Calculated properties

an O vacancy with added F near the interface of SiO2 on the polar faces of 4H-SiC, 2.6 Å into the amorphous SiO2 from interface 1, the Si face, (0001), of 4H-SiC against SiO2 / HSE06 hybrid DFT (remark: one site in one model; the passivant doesn't stay bonded at the defect) / net spin moment (charge state 0) 1 μB / length of the F atom's shortest bond, to Si (charge state 0) 1.609 Å / intrinsic atomic orbital (IAO) charge of the F atom (charge state 0) -0.53 e / largest Hirshfeld spin of one atom, on C (charge state 0) 0.65 μB